When substitutional Sb on the Ga site in GaN (chemical potentials referenced to the elemental phases) is calculated with r2SCAN with HSE06 band edges (remark: not checked against measurements), the midgap formation energy is 3.02 eV and the ground-state defect charge for E$_F$ − E$_V$ = E$_g$/2 is 2 e.
We ran r2SCAN on HSE06 geometries on substitutional Mn on the Hf site in monoclinic HfO$_2$ (space group P2$_1$/c) (charge -2, spin 5/2, about C1 symmetry, nucleus: O with 3 Hf at 2.08 to 2.20 Å and 1 Mn at 2.34 Å, 2.34 Å from the atom with the most spin) (remark: in a test radical the isotropic part was over 25% off the all-electron value) and found that its ¹⁷O isotropic hyperfine coupling constant is -6.63 MHz and its b(¹⁷O) in A∥ = a + 2b is -1.22 MHz.